First-principles data

According to r2SCAN meta-GGA, vanadium (V, which isn't a vacancy) on Nb's site in ferroelectric LiNbO3 [R3c] has a net atomic charge of V from Bader analysis, defect charge state -3 of 1.85 e.